## ordered W0.5Mo0.5STe (No. 8), nanosheet, 2 ML
vdW-DF2 results
remark: doubtful
WF: 3.47 eV

## Ir2P (Fm-3m), (111) surface, 16.1 Å film
PBE results
WF: 5.01 eV

## NbS2, sheet
PBE results
WF: 6.08 eV

## C49 titanium disilicide, (0 0 1) surface plane, film 5.3 angstroms in thickness
r2SCAN results
WF: 4.49 eV
measured: TiSi2 (Fddd): work function = 4.1 eV

## Mg3Ru2 (P4132), (001) surface, 3.5 Å film
PBE results
WF: 3.85 eV

## MnPdGe (P-62m), (10-10) surface, 16.2 Å film
PBEsol results
WF: 4.53 eV

## L12 PdAu3 (No. 221), (1 1 1) surface plane, film 9.3 angstroms in thickness
PBE results
WF: 5.29 eV

## beta-ZrSi (Cmcm), (001) surface, 9.4 Å film
PBE results
WF: 3.57 eV